With HSE06, we obtain for Ga on Si's site next to vanadium (V, which isn't a vacancy) on Si's site in 4H-SiC (space group P63mc) (4H polytype, charge -1, spin 1/2, on the hexagonal site of Si and the quasi-cubic site of Si, about Cs symmetry) a spin population summed over all C atoms of -0.08 electrons, a spin population summed over all Ga atoms of 0.00 electrons, a spin population summed over all Si atoms of 0.06 electrons and a spin population summed over all V atoms of 1.02 electrons.